| crystal | method | calculated minimum direct band gap [eV] | mass per unit volume [g/cm^3] |
|---|---|---|---|
| wurtzite-derived Zn3MoN4 | r²SCANh | 3.49 | 5.99 |